{"compound": "In3Te2", "space_group": "R-3m", "method": "RPBE", "remark": "on (0001)", "potential of zero charge (RPBE) [V]": 0.22, "areal double-layer capacitance C_dl from DFT-RPBE [μF/cm²]": 13.2}
{"compound": "PdAg4Au7", "space_group": "P2/m", "method": "RPBE", "remark": "on (001)", "potential of zero charge (RPBE) [V]": -0.13, "areal double-layer capacitance C_dl from DFT-RPBE [μF/cm²]": 14.6}
{"compound": "AgBi2Te4", "space_group": "R-3m", "method": "RPBE", "remark": "on (0001)", "potential of zero charge (RPBE) [V]": 0.30, "areal double-layer capacitance C_dl from DFT-RPBE [μF/cm²]": 14.0}
{"compound": "CsNi20N4", "space_group": "P4/mmm", "method": "RPBE", "remark": "on (001)", "potential of zero charge (RPBE) [V]": -2.00, "areal double-layer capacitance C_dl from DFT-RPBE [μF/cm²]": 9.0}
{"compound": "Co8Ge", "space_group": "Pmmn", "method": "RPBE", "remark": "on (001)", "potential of zero charge (RPBE) [V]": -0.49, "areal double-layer capacitance C_dl from DFT-RPBE [μF/cm²]": 18.6}
{"compound": "MnCoRuSn", "space_group": "F-43m", "method": "RPBE", "remark": "on (110)", "potential of zero charge (RPBE) [V]": -0.40, "areal double-layer capacitance C_dl from DFT-RPBE [μF/cm²]": 18.1}
{"compound": "SnTaS3", "space_group": "P1", "method": "RPBE", "remark": "on (001)", "potential of zero charge (RPBE) [V]": 0.55, "areal double-layer capacitance C_dl from DFT-RPBE [μF/cm²]": 12.2}
{"compound": "CoZn", "space_group": "P4/mmm", "method": "RPBE", "remark": "on (101)", "potential of zero charge (RPBE) [V]": -0.21, "areal double-layer capacitance C_dl from DFT-RPBE [μF/cm²]": 16.5}
{"compound": "PtTe", "space_group": "P42/mmc", "method": "RPBE", "remark": "on (101)", "potential of zero charge (RPBE) [V]": 0.29, "areal double-layer capacitance C_dl from DFT-RPBE [μF/cm²]": 12.4}
{"compound": "NiIn3", "space_group": "P42/mnm", "method": "RPBE", "remark": "on (111)", "potential of zero charge (RPBE) [V]": -0.86, "areal double-layer capacitance C_dl from DFT-RPBE [μF/cm²]": 20.0}